Relaxed structures from a DFT study of Sn on Ga's site at the As core of the 90° Shockley partial in GaAs (F-43m)

They can include metastable forms and reference structures, such as a clean host or a free molecule. Learned potentials proposed many of the starting structures, and made any amorphous part.

The defect in the dipole's cell (As288Ga287Sn, charge -1), relaxed in r2SCAN:
576
Lattice="19.6274 -19.6999 0.0151 21.968 19.6999 -0.0305 0 0 16.0337" pbc="T T T"
Ga 22.715 -15.996 0.01
As 22.618 -13.539 0.008
Ga 17.981 -12.726 0.008
As 10.972 -10.273 0.015
As 17.959 -10.264 0.008
As 24.876 -10.233 0.003
Ga 20.281 -9.443 0.007
As 20.319 -6.985 0.01
As 27.202 -6.987 0.005
Ga 15.7 -6.151 0.002
Ga 22.636 -6.157 0.009
Ga 29.508 -6.204 0.018
Ga 8.598 -6.117 0.015
As 29.575 -3.756 0.031
As 36.259 -3.823 -0.001
As 8.509 -3.66 0.016
As 15.829 -3.693 -0.001
As 22.751 -3.7 0.012
Ga 3.819 -2.865 0.011
Ga 18.188 -2.878 0.006
Ga 25.066 -2.865 0.011
As 18.522 -0.433 0.007
As 25.324 -0.409 0.013
Ga 1.124 0.414 0.018
Ga 20.84 0.416 -0.004
Ga 27.634 0.44 0
As 35.409 2.771 -0.008
As 21.127 2.864 0.004
As 28.086 2.869 0.012
As 14.352 2.998 -0.006
Ga 16.636 3.744 0.003
Ga 23.454 3.706 0.008
As 30.56 6.13 0.033
As 16.708 6.178 0.005
As 23.573 6.161 0.002
Ga 32.919 6.929 -0.007
Ga 19.001 6.984 -0.001
Ga 25.899 6.985 0.008
As 12.132 9.417 -0.016
As 19.026 9.428 -0.002
As 25.942 9.444 -0.002
Ga 14.433 10.201 0.02
Ga 21.321 10.259 -0.008
Ga 28.267 10.268 0.006
As 21.288 12.712 -0.016
As 28.247 12.731 -0.01
Ga 16.698 13.448 -0.007
Ga 23.587 13.542 -0.017
As 23.486 15.996 -0.027
Ga 18.868 16.784 -0.024
Ga 31.884 -3.015 0.143
As 3.463 -0.414 0.077
Ga 7.911 0.401 0.057
Ga 30.481 3.655 0.089
As 14.413 12.633 0.054
Ga 13.885 0.615 0.274
As 32.376 -0.629 0.485
Ga 11.64 0.61 1.308
As 34.764 -0.582 1.828
Ga 12.18 -6.057 1.942
As 12.242 -3.573 1.853
As 10.962 2.931 1.898
Ga 8.701 7.019 1.947
As 16.966 -16.83 2
Ga 19.269 -15.994 2.009
As 19.16 -13.54 2.009
As 26.043 -13.501 1.99
Ga 14.456 -12.762 2.012
Ga 21.466 -12.719 2.009
As 14.459 -10.276 2.007
As 21.435 -10.264 2.009
As 28.309 -10.249 1.991
Ga 30.62 -9.496 2.002
Ga 9.815 -9.397 2.024
Ga 16.794 -9.444 2.015
Ga 23.737 -9.433 2.01
As 30.619 -7.07 2.008
As 16.837 -6.975 2.021
As 23.768 -6.982 2.011
As 9.83 -6.903 2.013
Ga 19.173 -6.161 2.018
Ga 26.074 -6.171 2.007
As 5.033 -3.666 2.023
As 19.298 -3.701 2.027
As 26.163 -3.717 2.008
Ga 35.15 -2.982 1.998
Ga 21.633 -2.866 2.019
Ga 28.466 -2.92 2.016
Ga 14.684 -2.816 1.983
As 28.721 -0.463 1.963
As 21.903 -0.413 2.028
Ga 17.494 0.403 2.04
Ga 24.227 0.438 2.016
Ga 39.296 0.418 1.964
As 4.235 2.874 1.999
As 17.707 2.859 2.009
As 24.594 2.88 2.018
Ga 34.134 3.54 1.992
Ga 20.009 3.691 2.013
Ga 26.96 3.698 2.035
Ga 6.488 3.758 1.961
Ga 13.204 3.82 1.971
As 20.123 6.145 2.005
As 34.087 6.05 1.988
As 13.264 6.239 2.002
As 27.064 6.161 2.017
Ga 15.571 6.977 2.009
Ga 22.429 6.985 2.007
Ga 29.414 6.962 2.047
As 15.584 9.41 2.018
As 22.472 9.442 1.999
As 29.453 9.444 2.014
Ga 17.876 10.227 2.006
Ga 24.784 10.275 2.001
As 17.846 12.669 2.003
As 24.765 12.734 1.992
Ga 20.125 13.516 1.99
Ga 27.082 13.574 1.997
As 20.028 15.966 1.979
Ga 22.301 16.812 1.976
As 21.985 19.268 1.979
Ga 32.906 -6.276 2.091
Ga 7.352 -2.791 2.062
As 15.204 -0.405 2.066
Ga 4.657 0.427 2.064
As 31.677 2.743 2.079
As 32.888 -3.845 2.179
As 7.039 -0.336 2.203
Ga 31.029 0.331 2.295
As 11.752 -0.363 3.637
Ga 11.193 -2.753 3.914
As 38.166 -0.435 3.935
Ga 27.647 0.399 3.949
Ga 35.801 0.402 3.855
Ga 9.852 3.807 3.927
As 9.842 6.238 3.945
As 20.431 -16.825 4.014
Ga 22.723 -15.995 4.019
As 15.673 -13.548 4.011
As 22.613 -13.544 4.014
Ga 17.994 -12.722 4.013
Ga 24.905 -12.719 4.009
As 10.978 -10.27 4.021
As 17.969 -10.263 4.014
As 24.865 -10.273 4.011
Ga 27.161 -9.472 4.001
Ga 13.301 -9.397 4.003
Ga 20.288 -9.443 4.014
As 20.329 -6.986 4.016
As 27.163 -7.039 4.01
As 13.323 -6.906 3.983
Ga 29.473 -6.322 4.009
Ga 22.643 -6.155 4.015
Ga 15.68 -6.117 4.024
Ga 8.677 -6.003 4.024
As 29.47 -3.909 3.998
As 36.263 -3.778 4.012
As 15.775 -3.65 4.037
As 22.762 -3.7 4.016
As 8.705 -3.495 4.03
Ga 3.796 -2.873 4.015
Ga 18.157 -2.858 4.03
Ga 25.077 -2.872 4.012
As 3.456 -0.419 4.016
As 25.336 -0.419 4.008
Ga 1.138 0.422 3.994
As 28.133 2.83 4.031
As 35.42 2.841 3.983
As 14.275 2.868 3.961
As 21.134 2.867 4.02
As 7.568 3.002 3.991
Ga 16.572 3.674 4.005
Ga 23.46 3.711 4.02
Ga 37.746 3.692 3.971
As 16.678 6.126 4.009
As 23.582 6.17 4.012
Ga 32.933 6.933 3.999
Ga 12.133 7.022 4.005
Ga 18.977 6.951 4.007
Ga 25.91 7.003 4.014
As 12.13 9.448 4.01
As 19.015 9.4 4.003
As 25.964 9.469 4.004
Ga 14.442 10.196 4.025
Ga 21.309 10.246 4.002
Ga 28.296 10.313 4.008
As 21.282 12.7 3.994
As 28.307 12.794 3.996
Ga 16.702 13.477 4.007
Ga 23.578 13.533 3.992
As 23.472 15.986 3.983
Ga 18.878 16.811 3.975
As 18.494 -0.413 4.097
Ga 14.049 0.394 4.053
Ga 20.832 0.418 4.063
Ga 30.568 3.586 4.092
As 30.588 6.085 4.054
As 14.432 12.623 4.052
Ga 31.694 -3.043 4.181
Ga 8.073 0.614 4.287
As 31.177 -0.638 4.668
Ga 10.31 0.603 5.331
As 28.904 -0.606 5.787
As 34.847 -0.477 5.88
Ga 39.3 0.42 5.945
As 10.934 2.928 5.909
As 16.958 -16.829 6.015
Ga 19.267 -15.998 6.02
As 19.158 -13.542 6.022
As 26.04 -13.499 6.028
Ga 14.503 -12.71 6.015
Ga 21.465 -12.722 6.022
As 21.432 -10.266 6.021
As 28.309 -10.253 6.006
As 14.483 -10.24 6.005
Ga 30.612 -9.473 6.031
Ga 9.816 -9.398 6.025
Ga 16.815 -9.429 6.017
Ga 23.735 -9.439 6.014
As 16.857 -6.969 6.014
As 23.764 -6.988 6.02
As 30.61 -7.043 6.037
As 9.83 -6.905 6.026
Ga 19.191 -6.156 6.02
Ga 26.07 -6.191 6.018
Ga 12.176 -6.058 6.008
As 5.008 -3.692 6.012
As 19.321 -3.701 6.02
As 26.147 -3.744 6.02
As 12.229 -3.57 6.007
Ga 28.452 -3.009 5.99
Ga 21.659 -2.866 6.025
Ga 35.103 -2.943 5.988
Ga 7.314 -2.81 6.013
As 21.986 -0.419 6.039
Ga 24.31 0.435 6.034
As 4.227 2.88 6.014
As 17.681 2.857 6.019
As 24.61 2.883 6.02
Ga 13.224 3.717 5.974
Ga 19.995 3.683 6.016
Ga 26.969 3.699 6.007
Ga 34.237 3.676 6.019
Ga 6.492 3.76 6.021
As 20.114 6.14 6.013
As 34.15 6.143 6.002
As 13.25 6.166 5.995
As 27.069 6.163 6.014
Ga 15.553 6.949 6.011
Ga 8.705 7.009 5.967
Ga 22.422 6.979 6.01
Ga 29.417 6.972 6.028
As 15.58 9.386 6.021
As 22.467 9.435 6.006
As 29.453 9.452 6.011
Ga 17.873 10.211 6.004
Ga 24.778 10.266 6.004
As 17.855 12.654 5.995
As 24.755 12.722 5.996
Ga 20.129 13.522 5.995
Ga 27.068 13.556 5.992
As 20.031 15.977 5.981
Ga 22.308 16.823 5.987
As 22.016 19.284 5.975
Ga 32.914 -6.291 6.065
As 32.887 -3.861 6.115
Ga 14.639 -2.787 6.063
As 6.758 -0.399 6.094
Ga 4.478 0.419 6.054
Ga 17.307 0.414 6.09
As 31.908 2.809 6.107
As 14.917 -0.336 6.207
Ga 32.6 0.418 6.341
As 10.199 -0.388 7.64
Ga 10.819 -2.776 7.914
Ga 35.947 0.369 7.871
Ga 9.866 3.776 7.929
As 20.426 -16.825 8.031
Ga 22.716 -15.994 8.03
As 15.674 -13.541 8.025
As 22.62 -13.536 8.028
Ga 17.994 -12.716 8.029
Ga 24.902 -12.673 8.021
As 10.981 -10.256 8.033
As 17.969 -10.254 8.027
As 24.88 -10.229 8.021
Ga 13.314 -9.421 8.014
Ga 20.29 -9.435 8.027
Ga 27.184 -9.425 8.01
As 20.332 -6.976 8.029
As 27.211 -6.978 8.023
As 13.357 -6.947 7.991
Ga 29.518 -6.186 8.04
Ga 8.599 -6.116 8.031
Ga 15.706 -6.144 8.021
Ga 22.652 -6.149 8.028
As 36.257 -3.809 7.97
As 8.508 -3.659 8.034
As 15.834 -3.688 8.018
As 22.782 -3.69 8.031
As 29.58 -3.729 8.035
Ga 3.821 -2.862 8.03
Ga 18.195 -2.873 8.027
Ga 25.108 -2.857 8.028
As 18.531 -0.429 8.029
As 25.531 -0.416 7.971
As 38.252 -0.444 7.963
Ga 1.13 0.419 8.046
Ga 20.855 0.416 8.02
Ga 27.941 0.42 7.957
As 35.437 2.809 8.011
As 7.623 2.883 8.002
As 21.129 2.866 8.02
As 28.183 2.867 7.986
As 14.348 2.999 8.012
Ga 16.631 3.747 8.021
Ga 23.457 3.708 8.015
Ga 37.746 3.697 8.003
As 30.596 6.114 8.023
As 9.835 6.211 7.966
As 16.704 6.18 8.022
As 23.573 6.163 8.015
Ga 12.132 6.99 7.997
Ga 18.998 6.984 8.016
Ga 25.9 6.985 8.012
Ga 32.938 6.952 8.008
As 12.129 9.422 8.011
As 19.026 9.427 8.013
As 25.943 9.445 8.009
Ga 14.438 10.184 8.023
Ga 21.32 10.262 8.009
Ga 28.267 10.274 8.01
As 14.426 12.612 8.043
As 21.29 12.714 8.002
As 28.247 12.735 8.002
Ga 16.704 13.452 7.989
Ga 23.589 13.545 8.001
As 23.488 15.998 7.993
Ga 18.871 16.792 7.982
As 3.468 -0.412 8.098
Ga 7.909 0.402 8.076
Ga 30.589 3.627 8.057
Ga 31.905 -3.025 8.177
Ga 13.878 0.617 8.293
As 32.479 -0.632 8.591
Ga 11.635 0.61 9.328
As 34.753 -0.64 9.74
As 12.243 -3.571 9.871
As 10.96 2.932 9.916
As 16.967 -16.831 10.032
Ga 19.271 -15.992 10.036
As 19.161 -13.538 10.032
As 26.042 -13.499 10.009
Ga 14.463 -12.756 10.031
Ga 21.469 -12.714 10.03
As 14.465 -10.27 10.026
As 21.442 -10.258 10.029
As 28.304 -10.246 10.012
Ga 30.609 -9.484 10.028
Ga 9.817 -9.393 10.041
Ga 16.799 -9.44 10.033
Ga 23.745 -9.424 10.03
As 30.608 -7.054 10.04
As 16.844 -6.97 10.039
As 23.785 -6.971 10.031
As 9.831 -6.899 10.031
Ga 19.182 -6.156 10.035
Ga 26.093 -6.153 10.029
Ga 12.181 -6.054 9.961
As 5.033 -3.667 10.042
As 19.315 -3.695 10.042
As 26.205 -3.696 10.033
Ga 35.133 -3.059 9.985
Ga 21.656 -2.86 10.031
Ga 14.684 -2.814 10
As 21.981 -0.411 10.019
As 28.871 -0.445 10.04
Ga 24.344 0.425 9.979
Ga 39.286 0.417 9.992
As 4.235 2.875 10.019
As 17.706 2.864 10.024
As 24.618 2.877 10.007
Ga 34.138 3.552 10.017
Ga 20.009 3.695 10.025
Ga 26.98 3.687 10
Ga 6.488 3.76 9.981
Ga 13.203 3.82 9.989
As 20.122 6.149 10.021
As 34.097 6.06 10.006
As 13.264 6.238 10.02
As 27.074 6.155 10.007
Ga 8.699 7.022 9.967
Ga 15.571 6.979 10.026
Ga 22.428 6.986 10.02
Ga 29.417 6.976 10.019
As 15.583 9.41 10.034
As 22.471 9.443 10.015
As 29.454 9.455 10.011
Ga 17.874 10.227 10.016
Ga 24.784 10.274 10.014
As 17.844 12.669 10.005
As 24.765 12.734 10.009
Ga 20.124 13.517 10.004
Ga 27.082 13.573 10.013
As 20.022 15.968 9.989
Ga 22.296 16.814 9.992
As 21.976 19.27 10
Ga 32.919 -6.348 10.083
Ga 28.519 -2.896 10.051
Ga 7.352 -2.791 10.081
As 15.202 -0.403 10.08
Ga 4.658 0.428 10.086
Ga 17.491 0.407 10.053
As 31.686 2.802 10.109
As 32.904 -3.945 10.162
As 7.04 -0.337 10.222
Ga 31.169 0.392 10.363
As 11.751 -0.364 11.655
Ga 11.192 -2.754 11.932
As 38.112 -0.451 11.937
Ga 9.852 3.807 11.944
As 20.436 -16.825 12.036
Ga 22.726 -15.99 12.039
As 15.653 -13.574 12.032
As 22.619 -13.537 12.034
Ga 17.978 -12.736 12.034
Ga 24.911 -12.705 12.028
As 10.978 -10.272 12.04
As 17.964 -10.273 12.032
As 24.88 -10.253 12.03
Ga 13.3 -9.399 12.022
Ga 20.285 -9.446 12.032
Ga 27.177 -9.437 12.022
As 20.333 -6.987 12.033
As 27.198 -6.992 12.034
As 13.324 -6.907 12.001
Ga 29.504 -6.218 12.046
Ga 15.68 -6.118 12.04
Ga 22.649 -6.15 12.032
Ga 8.676 -6.004 12.042
As 36.262 -3.804 12.014
As 22.78 -3.694 12.032
As 8.704 -3.496 12.048
Ga 3.791 -2.876 12.033
Ga 18.16 -2.856 12.039
Ga 25.101 -2.861 12.033
As 3.451 -0.421 12.035
As 25.385 -0.408 12.021
Ga 35.697 0.308 11.955
Ga 1.132 0.419 12.014
Ga 20.856 0.416 12.044
Ga 27.704 0.449 11.984
As 35.379 2.773 12.003
As 14.277 2.868 11.977
As 21.142 2.867 12.024
As 28.102 2.881 12.036
As 7.569 3.001 12.009
Ga 16.573 3.678 12.022
Ga 23.471 3.704 12.017
Ga 37.711 3.66 12
As 16.677 6.132 12.029
As 9.842 6.238 11.961
As 23.587 6.165 12.018
As 30.564 6.157 12.046
Ga 32.93 6.93 12.015
Ga 12.132 7.022 12.021
Ga 18.976 6.956 12.024
Ga 25.916 6.994 12.014
As 12.129 9.447 12.026
As 19.011 9.406 12.02
As 25.966 9.463 12.013
Ga 14.444 10.188 12.048
Ga 21.307 10.246 12.018
Ga 28.296 10.308 12.017
As 21.277 12.7 12.011
As 28.307 12.79 12.011
Ga 16.701 13.461 12.014
Ga 23.575 13.532 12.009
As 23.465 15.985 12
Ga 18.867 16.803 11.987
As 29.561 -3.776 12.058
As 15.778 -3.65 12.05
As 18.51 -0.412 12.096
Ga 14.049 0.394 12.068
Ga 30.486 3.694 12.059
As 14.432 12.609 12.074
Ga 31.845 -2.993 12.157
As 32.4 -0.623 12.22
Ga 8.074 0.613 12.306
Ga 10.311 0.603 13.348
As 10.935 2.927 13.925
As 16.946 -16.845 14.031
Ga 19.256 -16.005 14.036
As 19.153 -13.548 14.039
As 26.041 -13.498 14.044
Ga 14.457 -12.761 14.032
Ga 21.462 -12.723 14.038
As 14.461 -10.276 14.021
As 21.433 -10.265 14.038
As 28.309 -10.25 14.022
Ga 16.796 -9.451 14.032
Ga 30.61 -9.47 14.042
Ga 9.815 -9.4 14.043
Ga 23.737 -9.431 14.031
As 16.846 -6.985 14.029
As 23.771 -6.978 14.038
As 9.829 -6.907 14.043
Ga 19.181 -6.166 14.033
Ga 26.078 -6.165 14.038
Ga 12.176 -6.059 14.024
As 5.006 -3.698 14.028
As 19.313 -3.709 14.03
As 26.173 -3.712 14.048
As 12.23 -3.571 14.023
Ga 35.161 -2.975 14.027
Ga 21.649 -2.871 14.032
Ga 7.312 -2.812 14.03
As 34.779 -0.583 14.002
As 28.671 -0.469 14.038
As 21.962 -0.422 14.037
Ga 24.275 0.44 14.023
Ga 39.26 0.398 13.951
As 4.23 2.879 14.031
As 17.687 2.857 14.032
As 24.593 2.885 14.034
Ga 34.158 3.545 14.033
Ga 13.226 3.715 13.99
Ga 20.003 3.681 14.026
Ga 26.941 3.717 14.038
Ga 6.493 3.761 14.037
As 20.118 6.139 14.027
As 34.093 6.055 14.02
As 13.252 6.164 14.009
As 27.058 6.175 14.032
Ga 8.705 7.01 13.982
Ga 15.553 6.954 14.034
Ga 22.428 6.973 14.023
As 22.468 9.431 14.02
As 29.448 9.461 14.032
Ga 17.87 10.216 14.025
Ga 24.781 10.259 14.018
As 17.844 12.658 14.019
As 24.754 12.716 14.011
Ga 20.121 13.52 14.013
Ga 27.068 13.549 14.009
As 20.02 15.974 13.998
Ga 22.297 16.821 14.003
As 21.992 19.28 13.988
As 30.613 -7.04 14.052
Ga 32.915 -6.292 14.092
As 32.919 -3.878 14.143
Ga 28.484 -2.931 14.057
Ga 14.64 -2.787 14.077
As 6.757 -0.401 14.111
Ga 4.477 0.417 14.069
Ga 17.316 0.413 14.094
As 31.674 2.891 14.094
Ga 29.401 6.987 14.052
As 15.576 9.393 14.05
As 14.923 -0.336 14.218
Sn 31.194 0.287 14.297
As 10.201 -0.388 15.656
Ga 10.819 -2.777 15.93
Ga 35.911 0.329 15.949
Ga 9.867 3.776 15.945
As 20.426 -16.829 16.041
As 15.658 -13.557 16.038
Ga 24.9 -12.676 16.036
Ga 13.305 -9.433 16.028
Ga 27.18 -9.432 16.026
As 13.352 -6.956 16.006
As 38.238 -0.458 15.986
As 7.625 2.882 16.017
Ga 37.717 3.681 16.007
As 9.836 6.21 15.98
Ga 12.134 6.986 16.01
